Calculated properties

Compound; Symmetry; Case; Method; Remark; Result
rhombohedral In2TeSe; R3m, rhombohedral; ultrathin sheet, thickness of 3 layers; PBEsol+D3(BJ); -; hole mass (harmonic mean over directions) 1.627 m_e
trigonal MoSnCdO6; P312, trigonal; -; DFT-PBE; -; "hole mass (harmonic mean over directions) 1.269 m_e; shear modulus (Hill average) 34.55 GPa; Young's modulus (Hill average) 93.23 GPa; elastic constant C11 214.5 GPa; elastic constant C12 123.5 GPa"
rhombohedral Si3Ge3N8; R-3m, rhombohedral; -; revPBE+D3; -; hole mass (harmonic mean over directions) 0.813 m_e
rhombohedral Sb2ScFeO6; R3m, rhombohedral; -; DFT (LDA); not the ground state; "hole mass (harmonic mean over directions) 1.229 m_e; largest spin moment on one atom 4.085 μB"